Computed values

* amorphous HfO2 with 6.7 F per nm², tricarbonyl(trimethylenemethane)ruthenium adsorbed, 1.19 nm² cell: r²SCAN+rVV10 (remark: one patch of a glass that a learned potential made; the slab has a lower form) shortest distance from the molecule's O to the surface's Hf 2.44 Å, net Bader charge of the adsorbed molecule 0.04 e
* (2×1) oxygen-covered W(110) surface (½ ML in threefold sites), reaction HfCl4 → HfCl3* + Cl* at a full inhibitor layer of aniline (bound by aniline → C6H6N* + ½ H2; 3.5 per nm²), 1.70 nm² cell: r²SCAN+rVV10 (remark: not checked against measurements) reaction energy (from the separated reactants to the adsorbed products) 0.45 eV
* clean TiN(100), reaction C4H10N* → C4H9N + H* at a full inhibitor layer of butylamine (bound by BuNH2 → C4H10N* + ½ H2; 5.6 per nm²), 1.78 nm² cell: r²SCAN+rVV10 C-H distance at the transition state (a bond that the reaction breaks) 1.97 Å, N-Ti distance at the transition state (a bond that the reaction breaks) 2.13 Å, lower bound on the transition state's imaginary frequency 296 cm-1, zero-point correction to the activation barrier -0.13 eV
* pristine Ru(0001), reaction [C9H22NO3Si]* + Ru(tmm)(CO)3 → [C9H22NO3Si]Ru(tmm)(CO)2* + CO (Ru(tmm)(CO)3 = tricarbonyl(trimethylenemethane)ruthenium) at a full inhibitor layer of (3-aminopropyl)triethoxysilane (bound by APTES → SiC9H22NO3* + ½ H2; 1.3 per nm²), 1.57 nm² cell, gas at 10 Pa: transition-state theory on rev-vdW-DF2//r²SCAN+rVV10 (remark: not checked against measurements; from a constrained structure, not a true saddle; the final products' energy is unknown; with estimated vibrations) log10 of the net rate per site in s⁻¹, ignoring competing reactions (150 °C) -24.0, log10 of the net rate per site in s⁻¹, ignoring competing reactions (250 °C) -19.6, log10 of the net rate per site in s⁻¹, ignoring competing reactions (350 °C) -16.6
* amorphous SiO$_{2}$ with 4.1 OH per nm² after the reaction O-H* + Ru(EtCp)(NC4H4) → O-Ru(EtCp)* + pyrrole, H2 adsorbed, 1.45 nm² cell: r²SCAN+rVV10 (remark: one patch of a glass that a learned potential made; the precursor's own reaction is doubtful; the slab has a lower form) shortest distance from the molecule's H to the surface's Ru 1.74 Å, elongation of the molecule's most stretched H-H bond on adsorption 15 %, net Bader charge of the adsorbed molecule -0.02 e
* pristine Cu(111), reaction Ru(EtCp)2 → C14H17Ru* + H* (by C-H scission; Ru(EtCp)2 = bis(ethylcyclopentadienyl)ruthenium) at a full inhibitor layer of 1,2-ethanedithiol (bound by ethanedithiol → C2H5S2* + ½ H2; 6.1 per nm²), 1.48 nm² cell, gas at 10 Pa: transition-state theory on optB88-vdW//r²SCAN+rVV10 (remark: not checked against measurements; a surface atom is drawn up, over an unknown barrier; from a constrained structure, not a true saddle; with estimated vibrations) log10 of the rate constant of the reaction from the adsorbed state in s⁻¹ (250 °C) -10.3
* Si0.5Ge0.5(100), with OH on each dimer's Si and H on its Ge, on alternate sides of the row, bis(ethylcyclopentadienyl)ruthenium adsorbed, 1.22 nm² cell: r²SCAN+rVV10 (remark: one random arrangement of the alloy) change in the cell's dipole moment on adsorption (positive if its positive end points outward) 0.31 e Å, zero-point correction to the adsorption energy 0.03 eV, harmonic entropy of adsorption (250 °C, 1 bar) -183 J/(mol K)
* amorphous Al$_{2}$O$_{3}$ with 7.2 OH/nm², reaction GeCl4 → GeCl3* + Cl* (with one of the surface's OH pulled off it and onto the Ge, so that the unit has no bond to the surface), 1.11 nm² cell: r²SCAN+rVV10 (remark: not checked against measurements; a product has no bond to the surface, and might desorb; one patch of a glass that a learned potential made; the slab has a lower form) reaction energy (from the separated reactants to the adsorbed products) -1.12 eV
* a-MoO$_{3}$ with 4.1 OH/nm² (Mo native oxide model), reaction [C5H4N]H* + MoO2Cl2 → [C5H4N]MoO2Cl* + HCl at a full inhibitor layer of pyridine (bound by pyridine → C5H4N* + H*; 2.0 per nm²), 1.46 nm² cell: r²SCAN+rVV10 (remark: not checked against measurements; a structure isn't fully relaxed; one patch of a glass that a learned potential made) reaction energy (from the separated reactants to the separated products) -0.57 eV
* product state of O-H* + Ru(EtCp)(dmpd) → O-Ru(EtCp)* + Hdmpd on a-Ta$_{2}$O$_{5}$ at 4.7 OH nm⁻², reaction Ru(EtCp)* + H2 → RuH* + EtCpH, 1.27 nm² cell, gas at 10 Pa: transition-state theory on optB88-vdW//r²SCAN+rVV10 (remark: not checked against measurements; a bond of the adsorbed molecule is much longer than in the gas; a structure isn't fully relaxed; from a constrained structure, not a true saddle; one patch of a glass that a learned potential made; the precursor's own reaction is doubtful; the slab has a lower form; with estimated vibrations) log10 of the net rate per site in s⁻¹, ignoring competing reactions (150 °C) -39.8, log10 of the net rate per site in s⁻¹, ignoring competing reactions (250 °C) -30.7, log10 of the net rate per site in s⁻¹, ignoring competing reactions (350 °C) -24.6, log10 of the net rate per site in s⁻¹, ignoring competing reactions (450 °C) -20.2
* Si(100)-(2×1), with one H on each dimer atom, carrying the product of Si-H* + MoCp2H2 → Si-MoH2(C5H5)* + CpH, reaction MoH2(C5H5)* + H2 → MoH3* + CpH, 1.18 nm² cell, gas at 10 Pa: transition-state theory on HSE06-D3(BJ)//r²SCAN+rVV10 (remark: not checked against measurements; the precursor's own reaction is doubtful) Arrhenius activation energy of desorption of the gaseous product (250 °C) 2.95 eV, log10 of the rate constant of desorption of the gaseous product in s⁻¹ (250 °C) -10.3
* clean NiAl(110), reaction MoO2Cl2 → MoO2Cl* + Cl* at a full inhibitor layer of aniline (bound by aniline → C6H6N* + ½ H2; 4.3 per nm²), 0.92 nm² cell, gas at 10 Pa: transition-state theory on rev-vdW-DF2//r²SCAN+rVV10 (remark: not checked against measurements; from a constrained structure, not a true saddle; the inhibitors move aside, over an unknown barrier; the top may be a constrained point on the way into the layer; with estimated vibrations) log10 of the rate constant of the reaction from the adsorbed state in s⁻¹ (400 °C) -0.7
* bare Rh(111), reaction HfCl4 → HfCl3* + Cl* at a full inhibitor layer of (dimethylamino)trimethylsilane (bound by SiMe3(NMe2) → SiC5H14N* + ½ H2; 2.0 per nm²), less one molecule per cell,, 0.99 nm² cell: rev-vdW-DF2//r²SCAN+rVV10 (remark: not checked against measurements; its electronic state is in doubt; r2SCAN+rVV10's magnetism here may be an artefact) transition-state energy (relative to the separated reactants) -1.77 eV, activation barrier (from the adsorbed state) 0.27 eV, shift of the transition-state energy by the inhibitor (inhibited less uninhibited surface, each at its best site) 0.17 eV, reaction energy (from the separated reactants to the adsorbed products) -2.37 eV
* bare Mo(110), reaction Mo(CO)6 → Mo(CO)5* + CO* at a full inhibitor layer of acetic acid (bound by AcOH → C2H3O* + O* + ½ H2; 3.9 per nm²), less one molecule per cell,, 1.54 nm² cell, gas at 10 Pa: transition-state theory on optB88-vdW//r²SCAN+rVV10 (remark: not checked against measurements; from a constrained structure, not a true saddle; no saddle was found; with estimated vibrations) log10 of the forward rate per site in s⁻¹, ignoring the reverse reaction (250 °C) 4.2